DFT results

## an Al vacancy near the interface of pseudomorphic Al0.5Ga0.5N on GaN(0001), 4.1 Å into the Al0.5Ga0.5N from interface 1, the Ga face, (0001), of GaN against Al0.5Ga0.5N, at a site bonded to 4 N
r2SCAN results
remark: one site in one model; the defect moves or rebonds away from this site; not converged with the cell's size; the same calculation in HSE06 missed its lab check
thermodynamic charge transition level ε(+3/0) referenced to the GaN valence band maximum: 0.10 eV

## IGZO (InGaZnO4) (space group P2/m, no. 10), N_O–V_In pair, Ga and Zn ordered in rows, charge -1, spin 1/2, on the In site with 6 O at a mean 2.19 Å and the O site with 1 Ga and 3 In at a mean 2.15 Å, about C1 symmetry, nucleus: In with 5 O at 2.03 to 2.18 Å, 3.34 Å from the atom with the most spin
HSE06 results
remark: this charge is never the stable one; the isotropic part lacks core polarization
indium-115 isotropic HFC constant: -6.25 MHz
axial component of the ¹¹⁵In hyperfine tensor, (A∥ − a_iso)/2: 1.12 MHz

## TaN (WC prototype), (11-21) twin boundary, Al interstitial, one solute atom per 0.66 nm²
RPBE results
remark: not checked against measurements
Rice-Wang change in work of separation per solute atom, solute left in its as-cleaved position (negative if embrittling): -2.79 eV

## cubic BN (F-43m) containing 5.3×10²¹ cm⁻³ substitutional Ge on B sites (6.25% site fraction), periodic array of neutral dopants, at the undoped r2SCAN lattice, no spin-orbit coupling
HSE06 on r2SCAN geometries results
remark: this method missed its lab check; the Fermi level is uncertain
EF relative to the VB edge: 6.588 eV

## interstitial Ge in amorphous Ti35Al15N50, relaxed from the largest voids, mean over sites
RPBE on r2SCAN geometries results
remark: the same calculation in r2SCAN missed its lab check; a learned potential made the glass; single hops understate the barrier to diffusion
single-hop diffusion barrier, easiest hop: 1.65 eV
E_sol at the saddle point of the easiest hop, referenced to bulk Ge: 3.14 eV

## amorphous indium gallium zinc oxide with an atomic ratio of In:Ga:Zn = 2:1:1, O atom (bonded to 1 In, 1 Ga and 2 Zn; 2.74 Å from the defect) at an O vacancy with one H 2.2 Å away (charge -1; as H on metal; the missing O was bonded to 1 In and 2 Ga; the metals nearest to the vacant site are Ga at 1.0 Å, Ga at 1.8 Å, In at 2.7 Å, In at 3.0 Å and Zn at 3.4 Å)
r2SCAN results
remark: such values missed their lab check; a learned potential made the glass; metals trap two of the electrons, and in HSE06 such forms are almost never as stable as charge +1
NQCC C_Q for ¹⁷O: 3.15 MHz
asymmetry parameter η of the electric field gradient tensor: 0.25

## non-crystalline Ga2O3, O atom (bonded to 3 Ga at 1.85 to 2.01 Å), defect-free, quenched sample 8
r2SCAN with semicore states results
remark: such values missed their lab check; a learned potential made the glass
NQCC C_Q for ¹⁷O: 5.68 MHz

## reaction cyclo[CCHCHCHCH]* → CHCHCHCHC* on Al/Cu-terminated η2-CuAl(001) (axes b < c < a)
optB88-vdW//rev-vdW-DF2 results
remark: the same calculation in rev-vdW-DF2 missed its lab check
transition-state energy relative to the adsorbed reactant: 2.46 eV

## MgZnSe2 (space group P-4m2, no. 115), Pt_Mg defect, an ordered alloy
HSE06 results
remark: a charge may not be stable
lowest thermodynamically stable charge state: -2 e

## Br-substituted rutile SnO2(110) (initially bare, 0.8 O/nm² replaced, 2 Br per O), reaction O(surface) + 2 HBr(g) → 2 Br(surface) + H2O(g), 1.29 nm² cell
r2SCAN+rVV10 results
remark: not checked against measurements; sensitive to the slab's thickness
avg. reaction energy, zero to current coverage: -2.54 eV

## aqueous-phase Si–Cl bond breaking by F⁻ attack on a Si(SiH3)3–Cl cluster representing silicon after halogen etching, 6 further explicit waters, etchant at 1 mol/L, associative path
ωB97M-V/C-PCM//B3LYP-D4 results
remark: this method missed its lab check; no saddle was found, so a constrained structure stands in for it
Gibbs free energy change ΔG on going from the separated reactants to the second TS (Si–Cl scission) at 25 °C: -31.9 kJ/mol

## interfacial Sn at coincident Cu(111)/Mo(110), one solute atom per 1.11 nm², matched at 10:8 surface cells, rotated by 5.3°, Mo strained by 0.3% and -1.7%
PBEsol results
remark: the same calculation in r2SCAN missed its lab check; an idealized interface, with no sites tried inside the Mo; the conductor would break within itself first
Rice-Wang strengthening energy per solute atom (positive = strengthening, negative = embrittling), solute remaining on the Mo surface: -1.12 eV

## bixbyite yttrium(III) oxide, Ge_Y–H_i pair, charge +2, C1 symmetry
HSE06 at r2SCAN's lattice results
bond length r(H–O) in the defect centre: 0.983 angstrom
H···O distance from the defect H atom to the nearest acceptor it points toward: 1.779 angstrom

## alpha-Al2O3 (space group R-3c), interstitial Ag, charge +1, atom: Al with 6 O at 1.82 to 2.08 Å and 1 Ag at 2.25 Å, 2.3 Å from the defect
HSE06 ΔSCF on r2SCAN geometries results
remark: such values missed their lab check, which had only other elements; metastable, as the same atoms form a lower defect
Al 2p BE shift vs. pristine crystal: 0.69 eV

## wurtzite Zn0.67Mg0.33O with Ge on 4.17% of the cation sites and compensating vacancies on 4.17% of the cation sites, stress-free, one quasi-random Zn28Mg16Ge2O48 cell
r2SCAN+rVV10 results
remark: this method missed its lab check
optical dielectric constant normal to the c-axis: 3.58
ε∞,∥: 3.64

## zirconium mononitride (ZrN) (space group Fm-3m, no. 225), B dopant at an N lattice site, cation-plane coherent TB on (111),
r2SCAN results
remark: not checked against measurements; the reference site may not be converged
E_seg at the site nearest the fault plane, negative for binding: 0.050 eV
ΔE_seg (most favorable site near the fault, negative = segregation favored): -0.053 eV
change in fault energy per 1% of sites, estimated for a dilute random solid solution: 3.4 mJ/m²